Q: What does r2SCAN+rVV10 give for NaH (space group Fm-3m)?
A: The conduction-band density of states effective mass is 1.54 m_0, the hole DOS mass is 6.37 m_0, the minimum directional electron effective mass is 0.48 m_0, the maximum directional electron effective mass is 0.48 m_0, the absolute CBM offset between spin channels is 0.00 eV and the effective hole mass m$_{h}$* along the direction of smallest mass is 1.56 m_0.

Q: What does r2SCAN give for Zr$_{5}$Mo$_{2}$Si$_{2}$C$_{6}$ (space group P6$_{3}$/mmc, No. 194)?
A: The magnetization M is 0.0 Bohr magnetons per atom.